## rh-diindium trioxide
r2SCAN results
E − E(Ia-3): 20.47 meV per atom